Computed values

zincblende aluminum monophosphide (F4̄3m, no. 216), neutral missing P atom, 54-atom cell / PBE+D3(BJ) (remark: doubtful) / calculated widest gap near the Fermi level 1.135 eV; vs experiment: undoped AlP (F-43m): band gap 2.45 eV (300 K)
SiGe (C2/c, no. 15), (001) facet, 7.2 Å film, hydrogen-capped / r²SCAN+rVV10 / ionization energy 4.69 eV
In₂AlGaSb₄ (I4̄, no. 82) / PET-OMAD-S (machine-learned potential) / energy of formation -0.09 eV/atom
In2GaSb3 (Imm2), (010) surface, 6.8 Å film / DFT-r2SCAN / electron affinity 4.45 eV
α-cristobalite germanium(IV) oxide (P4₁2₁2, no. 92), (100) facet, 7.5 Å film / PBE0@PBE / calculated smallest direct gap 5.372 eV; vs experiment: bulk GeO2 (rutile, P42/mnm): band gap 4.68 eV
Na₆ZnSn₂ (C2/m, no. 12) / DFT-PBE / shortest distance between two atoms 2.606 Å
NbMo (Cmmm) / DFT-PBE / lattice constant a 3.229 Å / lattice constant b 4.603 Å / lattice constant c 4.527 Å / density 9.321 g/cm³ / mean distance to the nearest neighbour 2.780 Å / shortest distance between two atoms 2.780 Å
Ta₃Ge₄Si₂ (C2, no. 5), (001) facet, 13.4 Å film / SevenNet-l3i5 (machine-learned potential) / surface energy 1.55 J/m2
TaMoSe4 (P-6m2), neutral Mo vacancy, 24-atom cell, from the pure elements / PET-OMAD-S (machine-learned potential) (remark: doubtful: it includes the strain energy of another functional's geometry) / defect formation energy 5.04 eV
3R-moly disulfide (R3m, no. 160), sheet, 3 layers / PBE+D2 / calculated smallest direct gap 1.620 eV
pilsenite (Bi₄Te₃), substitutional P on the Te site (6-fold site), 16.7% P / PBE+D3 / calculated gap between filled and empty levels 0.000 eV
Ag (Fm-3m), (111) surface, 7.2 Å film / PET-OMat-S (machine-learned potential) / surface energy 0.72 J/m2; vs experiment: Ag (Fm-3m): mean surface energy 1.14 J/m²